Calculated properties

[r²SCAN+rVV10] AgMg₂GaSe₄ [I4̄2m], (110) slab, AgGaSe₂ termination above Se, from the bulk band edges: electron affinity (EA) = 4.24 eV
[r²SCAN with HSE06 band edges] Ga₃Al₂P₃S₃ [Pmm2], nitrogen at the sulfur position (N_{S}), Wyckoff site 2h, x = 0.5, y = 0.34, z = 0.73, growth conditions giving the lowest defect formation energy (remark: further charges may be stable): formation energy for E_F in the middle of the band gap = 1.67 eV
[HSE06] CaGaO(BO₃) [Ccc2], (010) slab, O termination above Ca, from the bulk band edges: ionization potential (IP) = 7.30 eV
[r²SCAN with HSE06 band edges] MgB12C2 [Imma], C vacancy (remark: further charges may be stable): number of unpaired electrons per defect of charge +1 = 1, number of unpaired electrons per defect of charge 0 = 0.00, number of unpaired electrons per defect of charge -1 = 1, number of unpaired electrons per defect of charge -2 = 0.00
[r²SCAN+rVV10 with HSE06 band edges] Cd4Te3Se [P-43m], Te on Cd's site, in the growth that favours it most: formation energy for E_F in the middle of the band gap = 1.48 eV
[HSE06] Cd2SeS [P3m1], Se vacancy (remark: further charges may be stable): transition level (2+/0) above E_v = 0.99 eV, transition level (2+/0) below E_c = 0.74 eV
[r²SCAN with HSE06 band edges] Ba₃(VO)₂(PO₄)₄ [P1̄], oxygen vacancy defect (Va_{O}), Wyckoff site 2i, x = 0.47, y = 0.02, z = 0.19 (remark: further charges may be stable): number of unpaired electrons per defect of charge +2 = 0.00, number of unpaired electrons per defect of charge +1 = 1
[r²SCAN with HSE06 band edges] Na₂UO₂(P₂O₇) [Pna2₁], oxygen vacancy defect (Vac_{O}), Wyckoff position 4a (0.22, 0.53, 0.25) (remark: further charges may be stable): number of unpaired electrons per defect of charge +2 = 0.00, number of unpaired electrons per defect of charge +1 = 1, number of unpaired electrons per defect of charge 0 = 2
[r2SCAN] La6IrO12 [R-3], (0001) surface, ending in 3 O over 3 O and 3 La, from the bulk band edges: electron affinity (EA) = 4.18 eV
[r2SCAN] SrAlO(BO₃) [Pccn], neutral strontium vacancy defect (Vac_{Sr}), strontium-rich environment: formation energy E_f = 10.34 eV
[r2SCAN] La₃Ti₂O₇ [I4/mmm], (001) slab, O termination above La: scalar surface stress ½ Tr f (positive if tensile) = 1.4 N/m
[r2SCAN] CeB₂C₂ [P4/mbm], neutral cerium vacancy defect (Vac_{Ce}), cerium-rich environment: formation energy E_f = 3.46 eV